Computed values

| Crystal | Symmetry | Functional | Mean electron effective mass [m_e] |
|---|---|---|---|
| CuInNpSe3 | Cmcm, orthorhombic | r2SCAN+rVV10 | 3.00 |
| dichromium pentoxide | Pmmn, orthorhombic | r2SCAN+U+rVV10 | 5.20 |
| 6H-cadmium diiodide | P-3m1, trigonal | r2SCAN+rVV10 | 0.59 |
| AsAuF6 | C2/c, monoclinic | r2SCAN | 0.80 |
| RbKCdSn | Amm2 | r2SCAN | 0.55 |
| ordered CuGaTe1.5S0.5 | C2, monoclinic | r2SCAN+rVV10 | 0.13 |
| B3Ca4LiN6 | Im-3m, cubic | r2SCAN | 0.44 |
| AlSe6Sn4 | P1, triclinic | r2SCAN+rVV10 | 0.55 |